Calculated properties

crystal	space group	method	density [g/cm³]	energy above competing phases [meV/atom]	cohesive energy [eV/atom]	states at Fermi level [per eV per atom]
NiRh₂S₄	Fd3̄m	DFT-r2SCAN	5.75	-3	4.50	0.50